Calculated properties

Within LAK with a full core hole on r2SCAN geometries, an O atom (neighbours Ga at 1.84 Å (which has 4 O), Zn at 1.94 Å (4 O), In at 2.08 Å (5 O); 3.29 Å from the defect) at an O vacancy (charge 0; the missing O was bonded to 1 In, 1 Ga and 1 Zn; nearest metals Zn at 1.6 Å, Ga at 1.8 Å, In at 2.5 Å, Zn at 2.6 Å and In at 3.1 Å) in amorphous InGaZnO4 of low density (5.24 g/cm³) (1 eV broadening, energy scale calibrated to ZnO's measured peak) (remark: not checked against measurements; a learned potential made the glass) is found to have a peak cross-section of the O K-edge absorption (1st of 2 peaks) of 1.28 Mb and a peak cross-section of the O K-edge absorption (2nd of 2 peaks) of 0.41 Mb.